Simulation summary

Within r2SCAN+rVV10, the band of the bend of SiH bonded to three Si (the lower in wavenumber of 2 such; one mode per cell) at the reacting site before the step SiH3CH3(g) → SiH2CH3* + H* (at two bonded surface atoms (bare Si and bare Si)) on Si(110) covered with hydrogen except at the reacting site (in-plane cell area of 1.3 nm²) (remark: not checked against measurements; this method's intensities are noisy on Si and Ge, and weak ones by twofold or more) is found to have an out-of-plane IR intensity per cell of 0.2 km/mol.
Within rev-vdW-DF2, the band of the O-H stretch of hydrogen-bonded OH bonded to Si (one mode per cell) at the reacting site after the step O-H* + SiPh(OMe)3 → O-SiPh(OMe)2* + MeOH on amorphous SiO2 surface model (OH coverage = 4.1 nm⁻²) (in-plane cell area of 1.5 nm²) (remark: not checked against measurements; one small patch, and a learned potential made the glass; the product may have lower forms) is found to have an out-of-plane IR intensity per cell of 210 km/mol.
The band of the scissor of NH2 bonded to Si (5 modes per cell) at the reacting site before the step N-H* + Hf(NMe2)4 → N-Hf(NMe2)3* + HNMe2 on β-Si3N4(0001) with 6.0 NH2/nm² and 6.0 NH/nm² (in-plane cell area of 1.5 nm²) was studied in r2SCAN+rVV10 (remark: not checked against measurements), where its out-of-plane IR intensity per cell equals 150 km/mol.